Simulation summary

[Zr(NCS)(OH)3(H2O)2] (solvent: water) (distorted octahedral, singlet, ligand bound by 1 N; ligand, in any protonation state: thiocyanate) was studied in B3LYP-D4/C-PCM with no outer waters, where its bond length from Zr to the ligand's N equals 2.227 Å, its shortest bond length from Zr to hydroxide equals 1.988 Å, its longest bond length from Zr to hydroxide equals 2.003 Å and its bond length from Zr to water equals 2.346 Å.